We ran r2SCAN+U on hexagonal MnYbO3 (#185) and found that its average Bader volume of Yb is 11.8 Å^3, its average Bader volume of Mn is 9.2 Å^3 and its average Bader volume of O is 13.1 Å^3.
When hexagonal CaAu2Ga intermetallic (#194) is calculated with DFT-r2SCAN, the average Bader volume of Ca is 13.1 Å^3, the average Bader volume of Au is 25.8 Å^3 and the average Bader volume of Ga is 17.5 Å^3.
When triclinic V13Fe2 intermetallic (#2) is calculated with DFT-r2SCAN, the average Bader volume of V is 12.4 Å^3 and the average Bader volume of Fe is 15.6 Å^3.
When tetragonal Sr2Pd4InSb3 (strontium palladium indium antimonide) (#115) is calculated with DFT-r2SCAN, the average Bader volume of Sr is 19.5 Å^3, the average Bader volume of Pd is 22.9 Å^3, the average Bader volume of In is 21.9 Å^3 and the average Bader volume of Sb is 26.5 Å^3.
We ran r2SCAN+U on tetragonal NaEuCu2F8 (sodium europium copper fluoride) (#97) and found that its average Bader volume of Na is 8.0 Å^3, its average Bader volume of Eu is 14.1 Å^3, its average Bader volume of Cu is 10.1 Å^3 and its average Bader volume of F is 13.5 Å^3.
We ran DFT-r2SCAN on LaPt3As (P4/nmm) and found that its average Bader volume of La is 19.9 Å^3, its average Bader volume of Pt is 20.4 Å^3 and its average Bader volume of As is 15.6 Å^3.
When cubic Fe2WAl intermetallic (#225) is calculated with DFT-r2SCAN, the average Bader volume of Fe is 14.1 Å^3, the average Bader volume of W is 16.6 Å^3 and the average Bader volume of Al is 6.2 Å^3.
We ran r2SCAN+rVV10 on monoclinic C4H12I3O2S2Tl (#15) and found that its average Bader volume of Tl is 22.6 Å^3, its average Bader volume of H is 6.8 Å^3, its average Bader volume of C is 11.2 Å^3, its average Bader volume of O is 16.5 Å^3, its average Bader volume of S is 17.9 Å^3 and its average Bader volume of I is 54.0 Å^3.
When monoclinic Ba8PtAg2Au intermetallic (#10) is calculated with DFT-r2SCAN, the average Bader volume of Ba is 45.8 Å^3, the average Bader volume of Pt is 51.4 Å^3, the average Bader volume of Ag is 57.4 Å^3 and the average Bader volume of Au is 56.9 Å^3.
When C13H14Cl2SiZr (P-1) is calculated with r2SCAN+rVV10, the average Bader volume of Zr is 12.3 Å^3, the average Bader volume of Si is 5.0 Å^3, the average Bader volume of C is 11.6 Å^3, the average Bader volume of H is 6.6 Å^3 and the average Bader volume of Cl is 33.4 Å^3.
We ran r2SCAN+rVV10 on monoclinic C8H6O5Zn (#15) and found that its average Bader volume of Zn is 9.8 Å^3, its average Bader volume of H is 4.9 Å^3, its average Bader volume of C is 9.5 Å^3 and its average Bader volume of O is 15.9 Å^3.
We ran DFT-r2SCAN on cubic BaAg5 intermetallic (#216) and found that its average Bader volume of Ba is 24.1 Å^3 and its average Bader volume of Ag is 21.5 Å^3.
When tetragonal ZnSrPF (#129) is calculated with DFT-r2SCAN, the average Bader volume of Sr is 17.2 Å^3, the average Bader volume of Zn is 13.4 Å^3, the average Bader volume of P is 28.1 Å^3 and the average Bader volume of F is 14.0 Å^3.
When orthorhombic Mg2Au3Zn2 intermetallic (#65) is calculated with DFT-r2SCAN, the average Bader volume of Mg is 5.6 Å^3, the average Bader volume of Au is 26.4 Å^3 and the average Bader volume of Zn is 14.9 Å^3.
We ran r2SCAN+rVV10 on Sr2P2S6·10H2O (P-1) and found that its average Bader volume of Sr is 17.2 Å^3, its average Bader volume of H is 2.1 Å^3, its average Bader volume of P is 10.8 Å^3, its average Bader volume of O is 17.9 Å^3 and its average Bader volume of S is 30.6 Å^3.
We ran DFT-r2SCAN on Ti4FePt5 (P4/mmm) and found that its average Bader volume of Ti is 9.5 Å^3, its average Bader volume of Fe is 10.9 Å^3 and its average Bader volume of Pt is 21.0 Å^3.
When stannite ZnCu2GeTe4 is calculated with r2SCAN+rVV10, the average Bader volume of Cu is 16.6 Å^3, the average Bader volume of Zn is 17.2 Å^3, the average Bader volume of Ge is 21.1 Å^3 and the average Bader volume of Te is 35.6 Å^3.
When orthorhombic Mg2CdZn2Se5 (magnesium cadmium zinc selenide) (#44) is calculated with r2SCAN+rVV10, the average Bader volume of Mg is 6.7 Å^3, the average Bader volume of Cd is 21.6 Å^3, the average Bader volume of Zn is 14.8 Å^3 and the average Bader volume of Se is 37.0 Å^3.
We ran DFT-r2SCAN on tetragonal NaLi2TaO4 (sodium lithium tantalum oxide) (#121) and found that its average Bader volume of Na is 8.4 Å^3, its average Bader volume of Li is 3.1 Å^3, its average Bader volume of Ta is 11.2 Å^3 and its average Bader volume of O is 17.3 Å^3.
When monoclinic Hg2ReO6H (#8) is calculated with r2SCAN+rVV10, the average Bader volume of Hg is 21.7 Å^3, the average Bader volume of Re is 10.8 Å^3, the average Bader volume of O is 15.5 Å^3 and the average Bader volume of H is 1.4 Å^3.
When orthorhombic Ce2GaNbN5 (cerium gallium niobium nitride) (#36) is calculated with DFT-r2SCAN, the average Bader volume of Ce is 15.8 Å^3, the average Bader volume of Ga is 8.9 Å^3, the average Bader volume of Nb is 10.3 Å^3 and the average Bader volume of N is 12.5 Å^3.
When CaAl2SiO6 (P1) is calculated with DFT-r2SCAN, the average Bader volume of Ca is 11.3 Å^3, the average Bader volume of Al is 3.4 Å^3, the average Bader volume of Si is 2.7 Å^3 and the average Bader volume of O is 14.1 Å^3.
When monoclinic CsSrNbO4 (cesium strontium niobium oxide) (#11) is calculated with DFT-r2SCAN, the average Bader volume of Cs is 38.5 Å^3, the average Bader volume of Sr is 18.3 Å^3, the average Bader volume of Nb is 11.7 Å^3 and the average Bader volume of O is 19.8 Å^3.
We ran DFT-r2SCAN on tetragonal Nb2VGa2 intermetallic (#127) and found that its average Bader volume of Nb is 16.3 Å^3, its average Bader volume of V is 13.5 Å^3 and its average Bader volume of Ga is 17.0 Å^3.
When Na3Mg2TcO6 (C2/m) is calculated with DFT-r2SCAN, the average Bader volume of Na is 7.6 Å^3, the average Bader volume of Mg is 4.6 Å^3, the average Bader volume of Tc is 9.8 Å^3 and the average Bader volume of O is 14.4 Å^3.
When monoclinic Cs2BaCu3F12 (cesium barium copper fluoride) (#12) is calculated with DFT-r2SCAN, the average Bader volume of Cs is 35.1 Å^3, the average Bader volume of Ba is 23.3 Å^3, the average Bader volume of Cu is 7.4 Å^3 and the average Bader volume of F is 14.4 Å^3.
When Cs2Cu2PaSe4 (C2/m) is calculated with r2SCAN+rVV10, the average Bader volume of Cs is 35.9 Å^3, the average Bader volume of Cu is 14.6 Å^3, the average Bader volume of Pa is 21.1 Å^3 and the average Bader volume of Se is 32.0 Å^3.
When tetragonal Sc5IrPt2In2 intermetallic (#127) is calculated with DFT-r2SCAN, the average Bader volume of Sc is 11.6 Å^3, the average Bader volume of Ir is 32.5 Å^3, the average Bader volume of Pt is 27.7 Å^3 and the average Bader volume of In is 29.6 Å^3.
We ran DFT-r2SCAN on Y2Zr4Ga3N3 (C2/c) and found that its average Bader volume of Y is 15.8 Å^3, its average Bader volume of Zr is 14.3 Å^3, its average Bader volume of Ga is 25.1 Å^3 and its average Bader volume of N is 13.3 Å^3.
We ran r2SCAN+U+rVV10 on trigonal CaPbMnBr6 (calcium lead manganese bromide) (#163) and found that its average Bader volume of Ca is 13.6 Å^3, its average Bader volume of Pb is 25.6 Å^3, its average Bader volume of Mn is 12.3 Å^3 and its average Bader volume of Br is 38.4 Å^3.
We ran DFT-r2SCAN on orthorhombic Na4SrCl6 (sodium strontium chloride) (#63) and found that its average Bader volume of Na is 9.1 Å^3, its average Bader volume of Sr is 18.9 Å^3 and its average Bader volume of Cl is 34.2 Å^3.
We ran DFT-r2SCAN on rhombohedral La2PtAl3 intermetallic (#166) and found that its average Bader volume of La is 22.2 Å^3, its average Bader volume of Pt is 30.0 Å^3 and its average Bader volume of Al is 17.6 Å^3.